formula  symmetry  system  theory  remark  result  experimental value
Hf3ZrGe4Sb4  I4mm  at 2 GPa  GGA-PBEsol  -  lowest zone-centre optic mode frequency (negative when imaginary) 90.25 1/cm  -
MnNi5  Cmmm  shear strain of +2.25% between the [100] and [010] directions  optB86b-vdW  -  D(E) averaged from about 0.2 eV below to about 0.2 eV above E_F 1.177 states/eV per atom; DOS spin polarization near E_F -28.69 %; maximum site-projected spin moment 3.161 μ_B  -
Co3Nb2O8  P-1  -  vdW-DF-cx  -  total magnetic moment per atom 0.7 Bohr magnetons per atom  -
BrClGaI  P21/m  -  rVV10  -  formation energy -1.0 eV atom⁻¹  -
ordered Ba0.25Ca0.75Se  P4/mmm  at 4 GPa  DD-RSH-CAM  -  theoretical direct gap E_g,dir 3.248 eV  -
Lu3Ni2Rh  P4/mmm  lattice fixed to that of Sc3RhNi2  HSE  without LO-TO splitting  top zone-centre optical mode 185 1/cm  -
Hf3NbRu2  I-4m2  -  MACE-MPA-0 (machine-learned potential)  -  formation energy -0.4 eV atom⁻¹  -
HfTiZr6Pd4  I4mm  -  PET-OMat-S (machine-learned potential)  -  Hill-averaged shear modulus G_H 36.50 GPa; E_VRH 99.31 GPa; frequency of the highest optical mode at Γ in the computed cell 220.3 1/cm; mixing enthalpy with respect to P4mm HfZr3Pd2 and P4mm TiZr3Pd2 3.167 meV/atom; Hill-averaged Poisson ratio 0.360; polycrystalline longitudinal sound velocity 4.447 km/s  -
ordered Sn0.25Si0.75  P3m1  -3% uniaxial deformation along [0001], cell otherwise fixed  TASK  -  theoretical band gap 0.4 eV  -
HO2PbV  P4/mmm  -  HSE  not the ground state; doubtful  theoretical band gap 1.2 eV  -
Rh2PtAl3  P4/mmm  -  r²SCAN  -  formation energy -1.1 eV atom⁻¹  -
PdPt6Ti  P4/mmm  +1% biaxial strain parallel to (001)  EAM (force field)  -  V/N 15 Å^3/atom  -
Fe3GaPb2  P6/mmm  -  LAK  -  theoretical band gap 0.0 eV  -
Cd2HgSeTe2  P1  -  PET-OMat-S (machine-learned potential)  -  V/N 34 Å^3/atom  -
Al3NP2  P-4m2  -  GGA-PBEsol  -  lowest zone-centre optic mode frequency (negative when imaginary) 91.48 1/cm; mean phonon thermal conductivity κ_ph at a temperature of 300 K 26.25 W/(m·K); κ_ph(300 K) perpendicular to the c axis 30.85 W/(m·K); c-axis phonon thermal conductivity κ_ph at T = 300 K 17.04 W/(m·K); orientation-averaged phonon thermal conductivity at 300 K for isotopically pure material 26.25 W/(m·K)  -
BiLaNa2S4  P2/m  uniaxially strained by +0.5% along [100]  HSE  -  theoretical direct gap E_g,dir 2.872 eV  -
As2Ga4NP  I-4  -  r²SCAN  without LO-TO splitting  top zone-centre optical mode 535 1/cm  -
CaCl4Na2  Cmmm  -  HSE  -  theoretical direct gap E_g,dir 6.750 eV  -
AlIr2SrTa  I-4m2  -  GGA-PBEsol  without LO-TO splitting  top zone-centre optical mode 310 1/cm  -
RhSnSr  P4/nmm  -  GGA-PBEsol  -  V/N 25 Å^3/atom  -
HfMoC  P31m  -  r²SCAN  -  theoretical band gap 0.0 eV  -
D022 Ni3W  -  -  MS2  doubtful: it includes the strain energy of another functional's geometry  formation energy 0.0 eV atom⁻¹  -
MgAg2Al2  C2/m  +1.2% biaxial strain in the (001) plane  r²SCAN  -  theoretical band gap 0.0 eV  -
AuCl3CsK3  Pm-3m  -3% biaxial strain parallel to (111)  HSE  -  theoretical band gap 4.5 eV  -
As4Cd4CsK2Rb  C2/m  -  r²SCAN+D4  -  theoretical direct gap E_g,dir 0.189 eV  -
1T-MnSe2  P-3m1  -  HSE  doubtful: it includes the strain energy of another functional's geometry  formation energy -0.5 eV atom⁻¹  MnSe2 (Pa-3): formation enthalpy -180.5 kJ/mol, or -0.6236 eV/atom (single crystal, 298.15 K, recalculated from 630-760 K with estimated heat capacity, emf)
Ag3VTe4  P-43m  +2% biaxial strain in the (110) plane, other dimensions held  PET-OMat-S (machine-learned potential)  without LO-TO splitting  top zone-centre optical mode 255 1/cm  -
CdSTe4Zn4  I-4  -  HSE  -  lowest zone-centre optic mode frequency (negative when imaginary) 58.48 1/cm  -
AuF6Y  R-3  -  HSE  -  V/N 19 Å^3/atom  -
ordered Sn0.5Ge0.5O  P4mm  -4.5% biaxial strain parallel to (001), zero out-of-plane strain  r²SCAN+rVV10  -  strain energy per atom 50.01 meV/atom; mean biaxial stress (tension positive) -12.81 GPa  -
Ag4ScTi3  I4mm  -  r²SCAN  -  density 7.317 g/cm^3; mean nearest-neighbour distance 2.803 Å; a 4.684 Å; unit-cell parameter c 12.82 Å; mean bond length between the Ti site and its 14 nearest neighbours 3.031 Å  -
CdMgSe4Zn2  P-42m  -  SevenNet-0 (machine-learned potential)  -  lowest zone-centre optic mode frequency (negative when imaginary) 56.93 1/cm  -